Calculations on LaIr3Ge2 [P6/mmm] (r2SCAN-relaxed structure) with r²SCAN yield a mean Fermi velocity of 8.66 ×10⁵ m/s.

Calculations on CaPt2Ge2 [P4/nmm] (r2SCAN-relaxed structure) with HSE06 yield a mean Fermi velocity of 7.66 ×10⁵ m/s.

With LAK, we obtain for HfPtAl [P-62m] (r2SCAN structure) a mean Fermi velocity of 4.21 ×10⁵ m/s.

Calculations on LaRh2Ge2 [I4/mmm] (r2SCAN-relaxed structure) with HSE06 yield a mean Fermi velocity of 7.35 ×10⁵ m/s.

With PBEsol, we obtain for rocksalt LaSe [Fm-3m] (r2SCAN-relaxed structure) (remark: without dispersion, so weakly bound layers or chains may lie too far apart) a mean Fermi velocity of 6.95 ×10⁵ m/s.

Calculations on CsCl-type LiHg [Pm-3m] (r2SCAN structure) with r2SCAN with spin–orbit coupling yield a mean Fermi velocity of 12.7 ×10⁵ m/s.

With HSE06, we obtain for cubic Laves phase SrPt2 (r2SCAN-relaxed structure) a mean Fermi velocity of 5.58 ×10⁵ m/s.

With PBEsol, we obtain for Nb2CAs MAX phase [P63/mmc] (r2SCAN-relaxed structure) a mean Fermi velocity of 6.46 ×10⁵ m/s.

With LAK, we obtain for LaRhIn5 [P4/mmm] (r2SCAN-relaxed structure) a mean Fermi velocity of 8.80 ×10⁵ m/s.

Calculations on Zr2InC MAX phase [P63/mmc] (r2SCAN structure) with HSE06 yield a mean Fermi velocity of 7.52 ×10⁵ m/s.

With r2SCAN with spin–orbit coupling, we obtain for TiNiAs [Pnma] (r2SCAN cell and atomic positions, with c > a > b) a mean Fermi velocity of 1.97 ×10⁵ m/s.

With r²SCAN, we obtain for ScIrGe [Pnma] (r2SCAN cell and atomic positions, with c > a > b) a mean Fermi velocity of 3.08 ×10⁵ m/s.